crystal; space group; system; method; remark; result
tetragonal MoSi2 (moly disilicide); I4/mmm, tetragonal; neutral V(Si) defect; optB86b-vdW on r2SCAN geometries; "not checked against measurements; may not be converged with the cell's size"; defect formation energy with the Si chemical potential set to bulk Si 2.27 eV
hydrogen interstitial defect in amorphous In-Ga-Zn oxide of metal composition In:Ga:Zn = 2:3:1; -; simulation cell of 174 atoms, sample ID 1; HSE06 (relaxed in HSE06); "a learned potential made the glass; not checked against measurements; the RPA puts such levels lower in energy"; "(+1/-1) transition level below the conduction band minimum (most stable site for each charge state, hydride only for charge -1) -0.84 eV; depth of the thermodynamic transition level ε(+1/-1) below the CBM, using the most stable site for each charge -0.61 eV"
otherwise hydrogen-terminated silicon (001)-(2×1) with one carbon atom in the nearest equivalent top site not bonded to the reaction site; -; reaction Cl* + H* → HCl(g) (recombinative desorption) at the two atoms of one dimer (Si-Cl and Si-H), surface supercell of 2.36 nm²; rev-vdW-DF2//r2SCAN+rVV10; not checked against measurements; "ΔE to the non-interacting products (reaction energy) 2.79 eV; energy of reaction to the adsorbed products (desorption not included) 2.53 eV; energy cost of desorbing the gaseous product from the surface 0.26 eV"
amorphous SiO2 with a surface OH density of 4.1 nm⁻²; -; "O atom (in C4H11O3Si; bonded to H and Si; donating an H bond to O) of the adsorbed product of the step O-Si(OEt)3* + H2O → O-Si(OH)(OEt)2* + EtOH (earlier: Si(OEt)4 binds at O-H and loses OEt as EtOH), θ = 0.69 nm⁻²"; PBEsol ΔSCF on r2SCAN+rVV10 geometries; "not checked against measurements; one small patch, and a learned potential made the glass; the surface is metastable, as it has a lower form; the product may have lower forms"; O 1s chemical shift referenced to the oxygen atom bonded to 2 H in the free H2O molecule -1.97 eV
single Cl atom inserted into amorphous Ti42Si8N50; -; averaged over structural models, ZPE neglected; RPBE on rescaled r2SCAN geometries; "not checked against measurements; a most stable site has a host atom moved to another place, and a lower one may have been missed; the glass itself settled at a site, which makes this unsure; a site's energy may be too low, if the glass itself settled; a learned potential made the glass"; solution energy E_sol at the lowest-energy site (per atom, referenced to Cl2 gas) -1.13 eV
amorphous HfO2 with 6.7 OH per nm², after replacing 6.7 OH per nm² by F; -; 1.20 nm² cell; HSE06//r2SCAN+rVV10; "a rebuilt layer, which a real surface needn't reach; one patch of a glass that a learned potential made"; change in the vacuum level from the unmodified surface, with potentials aligned deep in the slab 2.06 eV
isolated neutral Be–N atom pair; -; pair energy minus the sum of the isolated-atom energies, lowest state found; scalar-relativistic LDA; not checked against measurements; "pair potential V(r) at r = 1.2 Å -1.207 eV; pair potential V(r) at r = 1.3 Å -2.044 eV"
oxygen at the coincidence interface of iridium (111) with silicon-terminated 3C-SiC(111); -; most energetically favourable site, 1 impurity atom per 0.77 nm², cell matching 4:3, misorientation 30°, strain on SiC 1.9%/1.9%; r2SCAN meta-GGA; an idealized interface, with no sites tried inside the SiC; "closest O-C separation at the solute atom 1.45 angstrom; closest O-Si separation at the solute atom 1.64 angstrom; Bader charge of the O solute -1.37 e; V_Voronoi of the O solute 10.4 Å^3"
a-InGaZnO4 (cooling rate 3 K/ps); -; "O atom (bonded to 1 In and 2 Zn; 1.83 Å from the defect) at an O vacancy (charge +2; the missing O was bonded to 2 In, 1 Ga and 1 Zn; nearest metals In at 2.4 Å, In at 2.5 Å, Zn at 2.5 Å, Ga at 2.9 Å and Ga at 3.4 Å)"; HSE06 on r2SCAN geometries; "such values missed their lab check; a learned potential made the glass"; C_Q (e²qQ/h) of ¹⁷O 5.83 MHz
monoclinic zirconium oxide; P21/c, monoclinic; Au(Zr) defect; DD-RSH-CAM; -; "max. stable charge state q 1 e; lower limit of the stable charge states -3 e"
monoclinic As2Se3 (arsenic(III) selenide); C2/m, monoclinic; C(Se) defect, 4i site, CN = 3 (As), d_avg = 2.64 Å, optimal growth limit for incorporation, with μ_C − μ_C(elemental) = 0 eV and μ_Se − μ_Se(elemental) = -0.2 eV; r2SCAN+rVV10 with HSE06 band edges; "a lower state may be missing; not checked against measurements"; "ΔE_f(q = -2) with the Fermi energy at the VBM 4.23 eV; energy of defect formation with the Fermi level at the gap centre 3.17 eV"
an isolated pair of neutral Ne and W atoms; -; lowest electronic state found, spin-unrestricted; scalar-relativistic r2SCAN; -; "difference between the numbers of majority- and minority-spin electrons at 1.2 Å 0.00; difference between the numbers of majority- and minority-spin electrons at 1.3 Å 4; difference between the numbers of majority- and minority-spin electrons at 1.4 Å 4; difference between the numbers of majority- and minority-spin electrons at 1.5 Å 4; difference between the numbers of majority- and minority-spin electrons at 1.6 Å 4; difference between the numbers of majority- and minority-spin electrons at 1.8 Å 4"
dissociative electron ionisation of isolated IrBr(CO) (products: IrBr, CO⁺, 2 e⁻); -; -; ωB97M-V//ωB97X-D3(BJ); not checked against measurements; E_th (thermochemical, 0 K) 16.54 eV
In-Ga-O in the amorphous phase (In:Ga at. ratio 3:1); -; "O atom (bonded to 3 In; 2.52 Å from the defect) at interstitial H (charge -1; as H on metal; nearest metals In at 1.8 Å, In at 2.1 Å, In at 3.1 Å, In at 3.5 Å and In at 3.7 Å)"; HSE06 on r2SCAN geometries; "such values missed their lab check; a learned potential made the glass; usually not the lowest form at this charge"; C_Q (e²qQ/h) of ¹⁷O 3.60 MHz
the gas-phase reaction SiBr3N(CH3)2 → SiBr3NCH3 + CH3; -; -; r2SCAN+rVV10//PBE0-D3(BJ); -; enthalpy of reaction at 298 K 324.6 kJ/mol
layered hexagonal (held flat) GaN with Sc on 50% of the cation sites; -; clamped to the wurtzite phase's (0001) plane at -2% biaxial strain, one quasi-random Ga24Sc24N48 cell; r2SCAN+rVV10; -; "volume per cation 22.95 Å^3; c/a axial ratio 1.454; mean biaxial stress (tension positive) -28.6 GPa"
single-layer In2S3 with an α-In2Se3-type structure; -; biaxial strain ε = -1%, uniform polarization switching, fixed cell; r2SCAN meta-GGA; not checked against measurements; switching barrier 30.87 meV per 5-atom cell
amorphous In-Ga-Zn oxide (In:Ga:Zn = 1:1:4); -; "O atom (bonded to 1 In, 1 Ga and 1 Zn; to 2 In, 1 Ga and 1 Zn without the defect; 3.82 Å from the defect) at interstitial H (charge -1; as H on metal; nearest metals Zn at 1.7 Å, In at 1.8 Å, Zn at 2.6 Å, Ga at 3.2 Å and Zn at 3.2 Å)"; r2SCAN meta-GGA; "such values missed their lab check; a learned potential made the glass; usually not the lowest form at this charge"; "C_Q (e²qQ/h) of ¹⁷O 4.36 MHz; electric-field-gradient (EFG) asymmetry η 0.68"
gaseous [ZnEt2]2; -; -; PBE0-D3(BJ); -; "Zn-L bond length (L bound through C) 1.946 angstrom; IAO net atomic charge on the central zinc atom 1.14 e; q(Zn) of the central atom from Bader analysis 0.78 e; interatomic distance between the two central atoms 3.017 angstrom"
W3 cluster adsorbed on clean RuO2(110); -; lowest-energy configuration found, surface reaction allowed; DFT (PBEsol); "it reacts with the surface, and a lower structure may well be missing; the slab's magnetism may be an artefact"; "minimum W–W distance within the cluster 2.77 angstrom; shortest distance to a surface O atom 1.80 angstrom; net Bader charge of the cluster 5.88 e; Hirshfeld-partitioned net spin moment on the supported cluster 0.0 μ_B; E_adh, frozen free-cluster reference (positive = bound) 23.55 eV"
gas-phase dissociative electron attachment e⁻ + MeSO3H → CH3SO3 + H⁻; -; parent molecule: methanesulfonic acid; r2SCAN-D4//ωB97X-D3(BJ); not checked against measurements; E_th (thermochemical, 0 K) 3.51 eV
dissociation of gaseous Ga(NH2)2 into Ga(NH2) and NH2; -; -; r2SCAN-D4//ωB97X-D3(BJ); not checked against measurements; BDE(0 K) 1.67 eV
third transition state in the aqueous cleavage of the B-O bond of B(OH)2-OSi(OH)3 (a cluster model of borosilicate glass) by HF with H3PO4; -; "3 further explicit waters, etchant at 1 mol/L, its parts already together, associative path; at this point: B-O breaks"; ωB97M-V/SMD//B3LYP-D4; -; "B-O WBO (bond to leaving group) 0.31; IAO net charge q(B) of the central atom 0.99 e; IAO charge on the leaving O -0.83 e"
gaseous CuEt; -; name: ethylcopper; ωB97M-V//ωB97X-D3(BJ); -; "C 2p contribution to the orbital from which the electron is removed in vertical ionisation 42 %; Cu 4s contribution to the orbital from which the electron is removed in vertical ionisation 30 %; Cu 3d contribution to the orbital from which the electron is removed in vertical ionisation 18 %; H 1s contribution to the orbital from which the electron is removed in vertical ionisation 6 %; RMS radius of the orbital vacated by vertical ionization 1.7 angstrom"